DFT results

[GGA-PBEsol] TaNi2Si2 (space group I4/mmm, #139): B0 = 218 GPa
[PET-MAD-S 1.6 (machine-learned potential)] SrCaNBr (space group R3m): elastic stiffness c44 = 32.90 GPa, polycrystalline Poisson's ratio ν (Hill average) = 0.220, aggregate compressional wave velocity VP = 4.931 km s⁻¹, polycrystalline transverse sound velocity = 2.956 km s⁻¹, elastic Debye temperature θD = 345.1 K
[r²SCAN] antiperovskite Y3AlC: aggregate compressional wave velocity VP = 6.375 km s⁻¹, polycrystalline transverse sound velocity = 4.006 km s⁻¹, elastic Debye temperature θD = 459.4 K
[GGA-PBEsol] Ta3Cr2MoCo3Pt3 (space group P-1, #2): density of electronic states g(E) within roughly 0.4 eV on either side of the Fermi level = 0.873 states/eV per atom, spin polarization around the Fermi energy = 7.83 %, shear modulus (VRH average) = 132.0 GPa, Young's modulus E in the Hill approximation = 337.8 GPa, ω_max(Γ) of the simulation cell = 273.0 cm^-1, maximum spin magnetic moment on a single atom = 1.040 Bohr magnetons
[PET-MAD-S 1.6 (machine-learned potential)] Al3BP3Sb (space group Amm2, #38): elastic Debye temperature θD = 492.7 K
[PBEsol+SOC] Ni7Ag (space group Fm-3m, #225): density of electronic states g(E) within roughly 0.2 eV on either side of the Fermi level = 1.531 states/eV per atom, maximum spin magnetic moment on a single atom = 0.621 Bohr magnetons, largest absolute orbital contribution to an atom's magnetic moment = 0.053 Bohr magnetons
[GGA-PBEsol] GaGe2P (space group I-42d, #122): elastic stiffness c13 = 46.88 GPa, elastic stiffness c33 = 110.4 GPa, elastic stiffness c44 = 57.99 GPa, polycrystalline Poisson's ratio ν (Hill average) = 0.226, empirical Vickers hardness estimate = 6.985 GPa, aggregate compressional wave velocity VP = 5.260 km s⁻¹
[EAM (force field)] PtNiCu2 (space group I4/mmm): B0 = 181 GPa
[HSE] ordered Na1.5Rb0.5AgBi (space group Pm, #6): V/N = 31.4 Å³ per atom
[MACE-MPA-0 (machine-learned potential)] HfNiCuAl (space group F-43m, #216): shear modulus (VRH average) = 49.43 GPa, Young's modulus E in the Hill approximation = 133.7 GPa, elastic stiffness c11 = 187.7 GPa, elastic stiffness c12 = 132.1 GPa, elastic stiffness c44 = 72.65 GPa, polycrystalline Poisson's ratio ν (Hill average) = 0.352
[HSE] CsCd2BO3Cl2 (space group R32, #155): calculated bandgap = 4.20 eV
[GGA-PBEsol] Au2Sn (space group I4/mmm): intrinsic resistivity at 300 K = 11.8 μΩ cm
[PBEsol+SOC] WPt2 (space group Immm): density of electronic states g(E) within roughly 0.2 eV on either side of the Fermi level = 0.558 states/eV per atom
[HISS+SOC] Ba3BeN2Se (space group P4/mmm, #123): V/N = 25.3 Å³ per atom
[optB88-vdW] Li2RhO2F (space group P-3m1, #164): me* = 1.37 mₑ
[r2SCAN+rVV10] NiCu2Si (space group I4/mmm, #139): calculated bandgap = 0.00 eV